{"formula": "strontium zirconate (SrZrO3)", "sg": "Amm2, #38", "xc": "PBEsol", "computed VBM–CBM gap [eV]": 3.37}